Computed values

rev-vdW-DF2 on r2SCAN+rVV10 geometries predicts that one CH4 molecule in SiO$_{2}$ (amorphous, ordinary density, from bond switching) (at one cell's bottleneck, in a ring of 7 Si and 7 O atoms, centred 2.23 Å from the nearest atom of the undisturbed glass, closest contact H to O 1.95 Å) (remark: not checked against measurements; the glass is a bond-switching model) has an energy barrier for permeation from the gas phase to the highest saddle point on the most favourable path through the glass of 1.44 eV and a diffusion barrier (highest point on the lowest-barrier path through the glass, relative to the lowest-energy site) of 1.58 eV.
PBE0-D3(BJ) on r2SCAN+rVV10 geometries gives one CO2 molecule in amorphous Si$_{36}$O$_{75}$H$_{6}$ cell representing SiO$_{2}$ with one OH per six silicon atoms (at one cell's bottleneck, in a ring of 10 Si and 10 O atoms, centred 2.44 Å from the nearest atom of the undisturbed glass, closest contact C to O 2.59 Å) (remark: not checked against measurements; the glass is a bond-switching model) an energy barrier for permeation from the gas phase to the highest saddle point on the most favourable path through the glass of 0.35 eV and a diffusion barrier (highest point on the lowest-barrier path through the glass, relative to the lowest-energy site) of 0.81 eV.
rev-vdW-DF2 on r2SCAN+rVV10 geometries predicts that one CO molecule in organosilicate glass (SiCOH) with CH3/Si = 1/3 (Si$_{30}$C$_{10}$O$_{55}$H$_{30}$ model) (at one cell's bottleneck, in a ring of 12 Si and 12 O atoms, centred 1.68 Å from the nearest atom of the undisturbed glass, closest contact O to H 2.33 Å) (remark: not checked against measurements; the glass is a bond-switching model) has an energy barrier for permeation from the gas phase to the highest saddle point on the most favourable path through the glass of 0.35 eV and a diffusion barrier (highest point on the lowest-barrier path through the glass, relative to the lowest-energy site) of 0.57 eV.
PBE0-D3(BJ) on r2SCAN+rVV10 geometries predicts that one HF molecule in amorphous sp²-bonded BN (at one cell's bottleneck, centred 1.84 Å from the nearest atom of the undisturbed glass, closest contact H to N 1.88 Å) (remark: not checked against measurements; the glass is a bond-switching model; for the intact gas, which may also react with the glass; the gas reacts beyond the saddle) has an energy barrier for permeation from the gas phase to the highest saddle point on the most favourable path through the glass of 2.41 eV and a diffusion barrier (highest point on the lowest-barrier path through the glass, relative to the lowest-energy site) of 2.88 eV.